Computed values

MgTaNbO6(100) surface (space group P-42_1m, #113), film 9.5 angstroms in thickness / HSE06@PBE / electron affinity 4.3 eV
LaYSi (space group I4/mmm, #139) / PET-MAD-S 1.6 (machine-learned potential) / elastic constant C44 21.87 GPa
NiAu3 (space group C2/m, #12) / r²SCAN (remark: doubtful: the average over energy may be far from the value at the Fermi level itself, and can even change the other way) / density of states within about 0.4 eV of the Fermi level 0.697 states/eV per atom
rhombohedral Bi (space group R-3m), (11-20) surface, 9.2 Å film / GGA-PBEsol (remark: doubtful) / density of states within about 0.2 eV of the Fermi level 0.231 states/eV per atom